Calculated properties

According to r2SCAN+U, TiNi₂Li₂O₅ (C2/c) has a formation energy of -2.18 eV per atom.
At the r2SCAN level, Sc₄N₂S₃ (C2/m) shows a formation energy of -2.15 eV per atom.
At the r2SCAN level, FeMn₃N (P4/mmm) shows a formation energy of -0.24 eV per atom.
At the r2SCAN+rVV10 level, Au₂SrGeSe₄ (I222) shows a formation energy of -0.71 eV per atom.
According to r2SCAN+rVV10, β-tin selenide has a formation energy of -0.46 eV per atom. In the lab, it shows a formation enthalpy of -94.5 kJ/mol (β, 298 K).
At the r2SCAN+rVV10 level, MnCuLa₂O₆ (P-1) shows a formation energy of -2.77 eV per atom.
According to r2SCAN+U, Rh₂CrO₄ (I4₁/amd) has a formation energy of -1.19 eV per atom.
According to PBE, RuP₄ (ruthenium tetraphosphide) (C222₁) has a formation energy of -0.45 eV per atom.